HSE06 predicts that La4Ga2O9 (P21/c) has a magnetic moment of 0.00 μ_B/atom.

r²SCAN+rVV10 predicts that Ce3Ni3Sb4 (I-43d) has a magnetic moment of 0.00 μ_B/atom.

r²SCAN+rVV10 gives Sr2MgF6 (I4/mmm) a magnetic moment of 0.00 μ_B/atom.

r2SCAN gives CuV(PO4)2 (P21/m) (remark: the magnetic order is undecided) a magnetic moment of 0.00 μ_B/atom.

r2SCAN gives Sr3Hf4N7 (P21/m) a magnetic moment of 0.00 μ_B/atom.

r2SCAN gives NbReO6 (R3) a magnetic moment of 0.00 μ_B/atom.

r²SCAN+rVV10 gives CdIn4As4Se (R3m) a magnetic moment of 0.00 μ_B/atom.

r2SCAN gives ScTi5N3 (P2/m) (remark: the magnetic order is undecided) a magnetic moment of 0.02 μ_B/atom.

r²SCAN+rVV10 gives HgZn13Ga2Al2S16Cl8 (P-4) a magnetic moment of 0.00 μ_B/atom.

r2SCAN predicts that PbThI6 (P-31c) has a magnetic moment of 0.00 μ_B/atom.

HSEsol predicts that CuMg2W4SbO16 (P2/c) has a magnetic moment of 0.00 μ_B/atom.

r2SCAN predicts that BaMg2Al2N4 (P4/m) has a magnetic moment of 0.00 μ_B/atom.

r2SCAN gives CoPtGe2 (P21/m) a magnetic moment of 0.00 μ_B/atom.

r2SCAN gives Hf4In2C3 (P-3m1) a magnetic moment of 0.00 μ_B/atom.

r²SCAN+rVV10 gives Y2Si3 (Amm2) a magnetic moment of 0.00 μ_B/atom.

r2SCAN gives La2Hf2O5S2 (I4/mmm) a magnetic moment of 0.00 μ_B/atom.

r2SCAN gives CeZrAs2 (R-3m) (remark: the magnetic order is undecided) a magnetic moment of 0.25 μ_B/atom.

HSE06 gives Zr2N2Te (P63/mmc) a magnetic moment of 0.00 μ_B/atom.

r2SCAN gives LaTmO2Te (I4mm) (remark: 4f moments left out) a magnetic moment of 0.00 μ_B/atom.

r2SCAN predicts that Sr3Bi2Al2O3 (R32) has a magnetic moment of 0.00 μ_B/atom.

r2SCAN gives TiTaC (R-3m) a magnetic moment of 0.00 μ_B/atom.

r²SCAN+rVV10 predicts that Cs2Mg25H52 (I-42m) has a magnetic moment of 0.00 μ_B/atom.

r2SCAN gives La3Lu3MoSb2 (P-62m) (remark: the magnetic order is undecided) a magnetic moment of 0.00 μ_B/atom.

HSE06 gives MgRuN2 (I-42d) a magnetic moment of 0.00 μ_B/atom.